DFT results

A tantalum substitutional (Ta_Si) in diamond cubic Si (charge 0, spin 1/2, about D2d symmetry, nucleus: Si with 4 Si at 2.35 to 2.36 Å, 3.9 Å from the atom with the most spin, mean of 8 alike) was studied in DD-PBE0 on HSE06 geometries, where its site spin magnetisation (Voronoi-cell integration) equals 0.013 electrons.